Crystal; Space group; Case; Method; Remark; E_surf [J m-2]
MgCo4Ge6; I-42m; (001) surface, 4.3 Å film; vdW-DF3-opt2; doubtful: it includes the strain energy of another functional's geometry; 1.7